Calculated properties

Task: estimate the r²SCAN result for mercury impurity at the CSL Σ5 (210)[001] symmetric tilt boundary in fcc aluminum (Al-site substitution, d = 2.0 Å from the GB plane, GB area per solute 0.89 nm²) (remark: this method missed its lab check).
Answer: E_seg relative to a substitutional site in bulk Al (negative if bound) -0.44 eV